Calculated properties

The (114) surface of FePd7 (I4/mmm) was studied in r2SCAN meta-GGA, where its work function equals 5.03 eV.
The (11-3) surface of Ta3Nb2Ge4 (P21/c, #14) was studied in r2SCAN meta-GGA, where its work function equals 4.27 eV.